| Crystal | Symmetry | Functional | Result |
|---|---|---|---|
| InFe<sub>2</sub>O<sub>4</sub> | C2/m | r²SCAN+U | O 2p orbital occupancy per atom 5.1; band center ε_2p − E<sub>F</sub> of occupied O states -5.16 eV |
| Zr<sub>3</sub>Hf<sub>2</sub>Si<sub>4</sub> | P2<sub>1</sub>/c | r²SCAN | Hf 5d orbital occupancy per atom 3.1; band center ε_5d − E<sub>F</sub> of occupied Hf states -2.02 eV; Zr 4d orbital occupancy per atom 3.3; band center ε_4d − E<sub>F</sub> of occupied Zr states -1.98 eV; Si 3p orbital occupancy per atom 2.9; band center ε_3p − E<sub>F</sub> of occupied Si states -3.00 eV |
| C20H28Cu3N4O16 | P-1 | r²SCAN+rVV10 | N 2p orbital occupancy per atom 3.7; occupied N 2p band center relative to the valence band maximum -5.82 eV; H 1s orbital occupancy per atom 0.5; occupied H 1s band center relative to the valence band maximum -6.65 eV; Cu 3d orbital occupancy per atom 9.3; occupied Cu 3d band center relative to the valence band maximum -2.24 eV |
| K3Sb(NO3)3F3 | Cmc21 | r²SCAN | N 2p orbital occupancy per atom 1.8; occupied N 2p band center relative to the valence band maximum -7.80 eV; O 2p orbital occupancy per atom 4.5; occupied O 2p band center relative to the valence band maximum -3.15 eV; F 2p orbital occupancy per atom 5.6; occupied F 2p band center relative to the valence band maximum -3.76 eV |
| ScCuCaTe<sub>2</sub>S | Cmcm | r²SCAN | Te 5p orbital occupancy per atom 4.9; occupied Te 5p band center relative to the valence band maximum -2.76 eV; S 3p orbital occupancy per atom 5.1; occupied S 3p band center relative to the valence band maximum -4.09 eV |
| Sn<sub>2</sub>CaS<sub>5</sub> | P-1 | r²SCAN+rVV10 | Sn 5s orbital occupancy per atom 1.2; occupied Sn 5s band center relative to the valence band maximum -8.24 eV; Sn 5p orbital occupancy per atom 2.0; S 3p orbital occupancy per atom 4.8; occupied S 3p band center relative to the valence band maximum -2.12 eV |
| C<sub>18</sub>H<sub>26</sub>N<sub>2</sub>Se<sub>2</sub>Sn | C2 | r²SCAN+rVV10 | Sn 5p orbital occupancy per atom 1.6; occupied Sn 5p band center relative to the valence band maximum -2.27 eV; C 2p orbital occupancy per atom 2.9; occupied C 2p band center relative to the valence band maximum -4.92 eV; Se 4p orbital occupancy per atom 4.3; occupied Se 4p band center relative to the valence band maximum -1.65 eV |
| AsSeCl | P2<sub>1</sub>/c | r²SCAN+rVV10 | As 4s orbital occupancy per atom 1.9; occupied As 4s band center relative to the valence band maximum -10.23 eV; As 4p orbital occupancy per atom 2.6; Se 4p orbital occupancy per atom 4.2; occupied Se 4p band center relative to the valence band maximum -2.63 eV; Cl 3p orbital occupancy per atom 5.4 |
| NbI<sub>2</sub>Br<sub>2</sub>Cl | P-1 | r²SCAN+rVV10 | Nb 4d orbital occupancy per atom 3.7; I 5p orbital occupancy per atom 5.1; occupied I 5p band center relative to the valence band maximum -1.54 eV; Br 4p orbital occupancy per atom 5.2; occupied Br 4p band center relative to the valence band maximum -2.22 eV; Cl 3p orbital occupancy per atom 5.3 |
| InPd<sub>2</sub>BaSb | P4/nmm | r²SCAN | In 5p orbital occupancy per atom 2.1; band center ε_5p − E<sub>F</sub> of occupied In states -2.55 eV; Sb 5s orbital occupancy per atom 1.7; band center ε_5s − E<sub>F</sub> of occupied Sb states -9.57 eV; Sb 5p orbital occupancy per atom 3.8; band center ε_5p − E<sub>F</sub> of occupied Sb states -2.96 eV |
| AgAsBr4 | C2/c | r²SCAN+rVV10 | Ag 4d orbital occupancy per atom 9.9; occupied Ag 4d band center relative to the valence band maximum -2.44 eV; As 4s orbital occupancy per atom 1.9; occupied As 4s band center relative to the valence band maximum -10.11 eV; As 4p orbital occupancy per atom 2.4; Br 4p orbital occupancy per atom 5.3 |
| MoVSe<sub>2</sub>S<sub>2</sub> | P-6m2 | r²SCAN+rVV10 | V 3d orbital occupancy per atom 3.7; band center ε_3d − E<sub>F</sub> of occupied V states -2.86 eV; Mo 4d orbital occupancy per atom 5.2; band center ε_4d − E<sub>F</sub> of occupied Mo states -2.68 eV; Se 4p orbital occupancy per atom 4.2; band center ε_4p − E<sub>F</sub> of occupied Se states -3.19 eV |
| C<sub>5</sub>H<sub>6</sub>AgNO<sub>3</sub> | P2<sub>1</sub> | r²SCAN+rVV10 | N 2p orbital occupancy per atom 3.7; occupied N 2p band center relative to the valence band maximum -5.75 eV; H 1s orbital occupancy per atom 0.7; occupied H 1s band center relative to the valence band maximum -6.05 eV |
| zirconium tungsten molybdate (ZrWMoO<sub>8</sub>) | P3m1 | r²SCAN+rVV10 | Zr 4d orbital occupancy per atom 1.6; occupied Zr 4d band center relative to the valence band maximum -3.16 eV; W 5d orbital occupancy per atom 3.1; occupied W 5d band center relative to the valence band maximum -3.45 eV; Mo 4d orbital occupancy per atom 3.4; occupied Mo 4d band center relative to the valence band maximum -3.57 eV |
| V<sub>2</sub>Eu<sub>2</sub>CaO<sub>8</sub> | R-3m | r²SCAN | Eu 5d orbital occupancy per atom 0.9; occupied Eu 5d band center relative to the valence band maximum -5.87 eV; Eu 4f orbital occupancy per atom 6.8; occupied Eu 4f band center relative to the valence band maximum -0.14 eV; V 3d orbital occupancy per atom 3.0; occupied V 3d band center relative to the valence band maximum -6.35 eV |
| Pd3Ag2Sb2 | R-3m | r²SCAN | Sb 5p orbital occupancy per atom 3.4; band center ε_5p − E<sub>F</sub> of occupied Sb states -4.10 eV |
| Sn<sub>13</sub>Ni<sub>4</sub>Yb<sub>7</sub> | P4/m | r²SCAN | Yb 5d orbital occupancy per atom 1.9; band center ε_5d − E<sub>F</sub> of occupied Yb states -3.54 eV; Yb 4f orbital occupancy per atom 13.8; band center ε_4f − E<sub>F</sub> of occupied Yb states -0.30 eV; Ni 3d orbital occupancy per atom 8.9; band center ε_3d − E<sub>F</sub> of occupied Ni states -2.08 eV |
| YFeAl | Amm2 | r²SCAN | Y 4d orbital occupancy per atom 2.2; band center ε_4d − E<sub>F</sub> of occupied Y states -1.86 eV; Fe 3d orbital occupancy per atom 6.7; band center ε_3d − E<sub>F</sub> of occupied Fe states -2.46 eV; Al 3p orbital occupancy per atom 2.5; band center ε_3p − E<sub>F</sub> of occupied Al states -2.65 eV |
| Ba<sub>3</sub>S<sub>5</sub>H<sub>4</sub> | P-3m1 | r²SCAN+rVV10 | Ba 5p orbital occupancy per atom 6.0; occupied Ba 5p band center relative to the valence band maximum -11.54 eV; H 1s orbital occupancy per atom 0.6; occupied H 1s band center relative to the valence band maximum -5.54 eV; S 3p orbital occupancy per atom 5.1; occupied S 3p band center relative to the valence band maximum -1.23 eV |
| C<sub>6</sub>H<sub>5</sub>ClN<sub>6</sub> | Pc | r²SCAN+rVV10 | C 2p orbital occupancy per atom 2.3; occupied C 2p band center relative to the valence band maximum -5.26 eV; H 1s orbital occupancy per atom 0.6; occupied H 1s band center relative to the valence band maximum -6.58 eV; N 2p orbital occupancy per atom 3.5; occupied N 2p band center relative to the valence band maximum -4.13 eV |
| CsRbOsF6 | P312 | r²SCAN | F 2p orbital occupancy per atom 5.6; occupied F 2p band center relative to the valence band maximum -5.62 eV |
| Zn<sub>2</sub>AuPd<sub>2</sub>Sc | P-3m1 | r²SCAN | Sc 3d orbital occupancy per atom 1.9; band center ε_3d − E<sub>F</sub> of occupied Sc states -2.92 eV; Pd 4d orbital occupancy per atom 9.4; band center ε_4d − E<sub>F</sub> of occupied Pd states -3.34 eV; Au 5d orbital occupancy per atom 9.7; band center ε_5d − E<sub>F</sub> of occupied Au states -5.25 eV |
| PuCoTlS<sub>3</sub> | P2<sub>1</sub>/m | r²SCAN | Pu 5f orbital occupancy per atom 5.2; occupied Pu 5f band center relative to the valence band maximum -1.31 eV; S 3p orbital occupancy per atom 4.6; occupied S 3p band center relative to the valence band maximum -3.35 eV |
| HfLa<sub>2</sub>CaP<sub>4</sub> | P2/m | r²SCAN | La 5d orbital occupancy per atom 2.0; La 4f orbital occupancy per atom 0.2; band center ε_4f − E<sub>F</sub> of occupied La states -1.36 eV; Hf 5d orbital occupancy per atom 2.7; P 3p orbital occupancy per atom 4.1; band center ε_3p − E<sub>F</sub> of occupied P states -1.93 eV |
| MoLaCa<sub>2</sub>O<sub>6</sub> | P-1 | r²SCAN+U | O 2p orbital occupancy per atom 5.0; occupied O 2p band center relative to the valence band maximum -3.24 eV |
| Mn<sub>2</sub>CrGeN | P-4m2 | r²SCAN | Cr 3d orbital occupancy per atom 4.9; band center ε_3d − E<sub>F</sub> of occupied Cr states -2.48 eV; Mn 3d orbital occupancy per atom 5.5; band center ε_3d − E<sub>F</sub> of occupied Mn states -3.25 eV; Ge 4s orbital occupancy per atom 1.6; band center ε_4s − E<sub>F</sub> of occupied Ge states -9.22 eV |
| CuRu<sub>2</sub>La<sub>2</sub> | C2/c | r²SCAN | Cu 3d orbital occupancy per atom 9.7; band center ε_3d − E<sub>F</sub> of occupied Cu states -2.90 eV |
| K<sub>2</sub>SmMoO<sub>8</sub>P | Ibca | r²SCAN | P 3p orbital occupancy per atom 1.0; occupied P 3p band center relative to the valence band maximum -4.52 eV; O 2p orbital occupancy per atom 4.9; occupied O 2p band center relative to the valence band maximum -1.96 eV |
| Sc<sub>4</sub>NBrCl<sub>4</sub> | C2/m | r²SCAN | Cl 3p orbital occupancy per atom 5.4; band center ε_3p − E<sub>F</sub> of occupied Cl states -6.43 eV |
| Cs4Ti3S14 | C2/c | r²SCAN+rVV10 | Cs 5p orbital occupancy per atom 6.0; occupied Cs 5p band center relative to the valence band maximum -7.87 eV; Ti 3d orbital occupancy per atom 2.7; occupied Ti 3d band center relative to the valence band maximum -2.32 eV; S 3p orbital occupancy per atom 4.5; occupied S 3p band center relative to the valence band maximum -2.75 eV |
| GaCoIr<sub>2</sub> | Fm-3m | r²SCAN | Ir 5d orbital occupancy per atom 8.1; band center ε_5d − E<sub>F</sub> of occupied Ir states -3.05 eV; Co 3d orbital occupancy per atom 7.6; band center ε_3d − E<sub>F</sub> of occupied Co states -2.31 eV; Ga 4s orbital occupancy per atom 1.2; band center ε_4s − E<sub>F</sub> of occupied Ga states -7.80 eV |
| Sc2Mg | C2/m | r²SCAN | Sc 3d orbital occupancy per atom 1.9; band center ε_3d − E<sub>F</sub> of occupied Sc states -0.83 eV |